When the (110) surface plane of Ta-In compound Ta₃In (P4/mmm) (4.8-Å-thick slab) is calculated with r²SCAN+D3(BJ), the surface energy is 2.28 J/m2.